non-crystalline SnO<sub>2</sub>, reaction Sn-O + HBr → Sn-Br + H-O of one molecule with one Sn-O bond, at one 2.05 Å bond picked as typical, with the attacked Sn bonded to 6 O, and the leaving O to 3 Sn at angles of 102° and 130° to the bond | transition-state theory on r²SCAN+rVV10 (remark: not checked against measurements; a learned potential made the glass; other bonds change too; the search is unsure in glasses with a metal; includes a lasting rearrangement of the glass; no tunnelling or back reaction) | common logarithm of the rate per bond in s⁻¹ at sorption equilibrium with 1 bar of gas at 400 °C: -32.5 | common logarithm of the rate per bond in s⁻¹ at sorption equilibrium with 1 bar of gas at 900 °C: -16.4
densified amorphous SiO2, reaction Si-O + NH3 → Si-NH2 + H-O of one molecule with one Si-O bond, at one 1.62 Å bond picked as typical, with the attacked Si bonded to 4 O, and the leaving O to 2 Si at an angle of 125° to the bond | transition-state theory on r²SCAN+rVV10 (remark: not checked against measurements; the glass is a bond-switching model; other bonds change too; a higher saddle may lie on the way; no tunnelling or back reaction) | common logarithm of the rate per bond in s⁻¹ at sorption equilibrium with 1 bar of gas at 400 °C: -13.7 | common logarithm of the rate per bond in s⁻¹ at sorption equilibrium with 1 bar of gas at 900 °C: -5.8
non-crystalline LaAlO<sub>3</sub>, reaction Al-O + H2O → Al-OH + H-O of one molecule with one Al-O bond, at one 1.75 Å bond picked as typical, with the attacked Al bonded to 4 O, and the leaving O to 2 Al and 2 La at angles of 85°, 121° and 126° to the bond | transition-state theory on r²SCAN+rVV10 (remark: not checked against measurements; a learned potential made the glass; other bonds change too; the search is unsure in glasses with a metal; no tunnelling or back reaction) | common logarithm of the rate per bond in s⁻¹ at sorption equilibrium with 1 bar of gas at 400 °C: -4.2 | common logarithm of the rate per bond in s⁻¹ at sorption equilibrium with 1 bar of gas at 900 °C: -0.3